Simulation summary

monoclinic HfO2, complex formed by Sr at the Hf position and W at the Hf position, charge state -1, total spin 1/2, approximate point group C1
functional: DFT-HSE06
total net spin on hafnium atoms: 0.03 electrons
total net spin on oxygen atoms: 0.23 electrons
total net spin on strontium atoms: 0.00 electrons
total net spin on tungsten atoms: 0.74 electrons